Simulation summary

Within DFT-r2SCAN, Mn5FeAl3 (Fmm2) (remark: doubtful: a missing or small moment may come from starting with too little spin, or none) is found to have an atomic volume of 11.2 Å³ per atom.
Within DFT-r2SCAN, NbZrSb (No. 139) ((100) biaxial strain, ε = +1%) is found to have an atomic volume of 21.3 Å³ per atom.
Within DFT-HSE06, Al$_{4}$PtSi (No. 123) is found to have an atomic volume of 17.4 Å³ per atom.
Within DFT-PBEsol, PtMgBaGe$_{2}$ (No. 119) is found to have a resistivity ρ at 300 K of 30.4 μΩ cm.
calcium thioaluminate (CaAl$_{2}$S$_{4}$) (No. 97) was studied in DFT-r2SCAN (remark: doubtful), where its electron effective mass equals 0.56 m0.
HfAgCsF$_{6}$ (No. 149) was studied in EV93, where its computed band gap E$_{g}$ equals 3.68 eV.
Sr2PtZn (Amm2) was studied in DFT-r2SCAN, where its ρ$_{calc}$ equals 6.332 g/cm3, its average distance from each atom to its closest neighbor equals 2.875 angstrom, its unit-cell parameter a equals 4.429 angstrom, its b-axis lattice constant equals 4.524 angstrom, its length of lattice vector c equals 11.40 angstrom and its minimum pair distance r$_{min}$ around Pt sites equals 2.558 angstrom.
AlZnNi (No. 131) was studied in SevenNet-0 (machine-learned potential), where its arithmetic mean of the Voigt and Reuss shear moduli equals 33.57 GPa, its VRH Young's modulus equals 91.05 GPa, its C$_{11}$ equals 170.4 GPa, its C$_{12}$ equals 51.82 GPa, its C$_{13}$ equals 86.25 GPa and its C$_{33}$ equals 162.4 GPa.
Within DFT-PBEsol, BaSrAg4Ge2Si2 (Amm2) is found to have a frequency of the lowest Γ-point optical mode (negative values denote imaginary frequencies) of 54.45 cm^-1.
IrTa$_{2}$ (No. 139) (lattice fixed to that of Zr$_{2}$Ir) was studied in DFT-PBEsol, where its mean density of states in a window of roughly ±0.2 eV centred on E$_{F}$ equals 1.058 states/eV per atom, its ⟨v$_{F}$⟩ equals 4.094 10⁵ m/s, its free-carrier plasma energy averaged over all directions equals 5.608 eV, its in-plane Drude plasma frequency equals 5.867 eV, its c-axis Drude plasma frequency equals 5.050 eV and its mean ρ$_{0}$ × λ over crystal directions equals 8.050 10⁻¹⁶ Ω m².
Within LDA (VWN), Sc$_{4}$Gd (No. 139) is found to have a mean density of states in a window of roughly ±0.4 eV centred on E$_{F}$ of 1.740 states/eV per atom and a largest on-site spin moment of 7.074 μB.
ZnGeSe$_{3}$ (No. 148) was studied in r2SCAN+rVV10 (remark: doubtful: it includes the strain energy of another functional's geometry), where its enthalpy of formation equals -0.32 eV per atom.
Within WC, Pd$_{2}$ScMg$_{2}$ (No. 12) is found to have a mean density of states in a window of roughly ±0.2 eV centred on E$_{F}$ of 0.505 states/eV per atom.
Within DFT (LDA), RuPt3 (Pm-3m) is found to have an atomic volume of 14.3 Å³ per atom.
ordered WS$_{1.5}$Te$_{0.5}$ (No. 156) (under uniaxial strain of +1% in the [11-20] direction) was studied in HSE06+D3(BJ), where its computed band gap E$_{g}$ equals 0.74 eV.
Within PET-OMat-S (machine-learned potential), Al$_{2}$NiTa (No. 123) is found to have an enthalpy of formation of -0.47 eV per atom.
SnHf$_{2}$S$_{4}$TeSe (No. 8) was studied in r2SCAN+D3(BJ), where its atomic volume equals 25.6 Å³ per atom.
PdTiGe (No. 189) (biaxially strained by +3.6% in the (0001) plane, cell otherwise fixed) was studied in rSCAN, where its computed band gap E$_{g}$ equals 0.00 eV.
Sc3In3Sn2GeAl3 (P-1) was studied in rev-vdW-DF2 (remark: doubtful: it includes the strain energy of another functional's geometry), where its enthalpy of formation equals -0.30 eV per atom.
Within DFT-r2SCAN, NiRuGe (No. 129) is found to have a mean ρ$_{0}$ × λ over crystal directions of 18.09 10⁻¹⁶ Ω m², a bulk resistivity × MFP, basal plane of 17.23 10⁻¹⁶ Ω m² and an out-of-plane (c-axis) ρλ product of 20.08 10⁻¹⁶ Ω m².
Within r2SCAN+SOC, Ga$_{3}$Hf$_{4}$Si$_{5}$ (No. 8) (remark: doubtful: it includes the strain energy of another functional's geometry) is found to have an enthalpy of formation of -0.52 eV per atom.
monoclinic SrMgAsO4F (C2/c) (keeping the CaMgAsO4F lattice) was studied in DFT-r2SCAN (remark: without LO-TO splitting), where its ω$_{max}$(Γ) equals 886 cm^-1.
InGa2P2As (I-4m2) (at 2 GPa) was studied in DFT-HSE06, where its computed direct band gap equals 1.755 eV.
Mo$_{2}$SiP (No. 99) was studied in r2SCAN+D3(BJ)-ATM, where its bulk resistivity × MFP, basal plane equals 12.88 10⁻¹⁶ Ω m² and its out-of-plane (c-axis) ρλ product equals 13.87 10⁻¹⁶ Ω m².